Simulation summary

Nb2IrB2 (space group P4/mbm) | r2SCAN meta-GGA | niobium 4d occupation number per atom: 4.1 | barycentre of the filled part of the Nb 4d band referenced to the Fermi energy: -3.48 eV | iridium 5d occupation number per atom: 7.7 | barycentre of the filled part of the Ir 5d band referenced to the Fermi energy: -4.11 eV | boron 2p occupation number per atom: 2.6 | barycentre of the filled part of the B 2p band referenced to the Fermi energy: -4.36 eV
BaZnIn2Sn (space group I4mm) | r2SCAN meta-GGA | mean imaginary dielectric constant ε₂ due to interband transitions at wavelengths of 800 to 2500 nm: 30
Nb6Ta (space group I4/mmm, no. 139) | r2SCAN meta-GGA | modulus of rigidity (G): 27.6 GPa | tensile modulus: 78.9 GPa | lateral contraction ratio ν: 0.43 | calculated density: 9.72 g cm⁻³ | B: 179 GPa | A^U: 2.4
F4RbSc (space group Cmcm, no. 63) | r2SCAN meta-GGA | Vzz(Rb): 5.23 ×10²¹ V/m² | EFG asymmetry parameter η at the Rb site: 0.06 | magnitude of CQ(Rb): 16.9 MHz | highest ν_NQR(Rb): 8.45 MHz | Vzz(Sc): 2.46 ×10²¹ V/m² | EFG asymmetry parameter η at the Sc site: 0.55
CuLaSeTe (space group P21/c, no. 14) | r2SCAN+rVV10 | effective mass of electrons: 0.41 m_0
LaMgAuSn (space group F-43m) | r2SCAN meta-GGA | small-sphere absorption in water over the 400–700 nm range: 19 μm²/μm³ | small-sphere absorption in water over the 700–1350 nm range: 4.9 μm²/μm³
HfMn2Te6Tl3 (space group C2/m, no. 12) | r2SCAN+rVV10 | magnitude of CQ(Hf): 88.1 MHz | highest ν_NQR(Hf): 18.9 MHz
RbNa2Au3P2 (space group R-3m) | r2SCAN meta-GGA | rubidium 4p occupation number per atom: 6.0 | Rb 4p-band center vs. VBM (occupied states): -11.94 eV | gold 5d occupation number per atom: 9.7 | Au 5d-band center vs. VBM (occupied states): -4.41 eV | phosphorus 3p occupation number per atom: 4.2 | P 3p-band center vs. VBM (occupied states): -2.62 eV